DFT results

- BiRh3S6 (space group P212121): r2SCAN+rVV10 volume 18 Å³/atom
- SrAcFeTaO6 (space group Pc): r2SCAN+U volume 13 Å³/atom
- AlRuO3 (space group P2_1/c): DFT-r2SCAN volume 10 Å³/atom
- LiCuO2 (space group Fd-3m): DFT-HSE06 volume 8 Å³/atom